| crystal | symmetry | case | method | result |
|---|---|---|---|---|
| V2CdCaO7 | C2 | - | HSE06 | Debye characteristic temperature from elastic data 393.1 K |
| PbInTi4N2 | P-6m2 | -1.2% isotropic strain within the (0001) plane | MACE-MPA-0 (machine-learned potential) | strain energy 3.848 meV/atom; mean biaxial stress (tension positive) -3.488 GPa |
| Co3Al | Pm-3m | magnetic moments in a 120° arrangement | PBEsol | D(E) averaged from about 0.2 eV below to about 0.2 eV above E_F 1.775 states/eV per atom; Fermi velocity averaged over the Fermi surface 1.753 10⁵ m/s; maximum local spin moment 0.037 μB |
| YGe2 | I41/amd | +1% biaxial strain in the (001) plane | LDA | average volume per atom 20.6 Å^3/atom |
| Ni3In2Se2 | R-3m | +2% biaxial strain in the (0001) plane, other dimensions held | MACE-MPA-0 (machine-learned potential) | strain energy 6.258 meV/atom; mean biaxial stress (tension positive) 2.642 GPa |
| Ga2MnV3C2 | P3m1 | - | WC | magnetic moment per atom 0.33 Bohr magnetons per atom |
| C5RuSe5 | C2/c | under 2 GPa | HSE06 | theoretical band gap 1.53 eV |
| ScLaNa2Te4 | P2/m | - | r²SCAN | formation energy from the elements -1.52 eV per atom |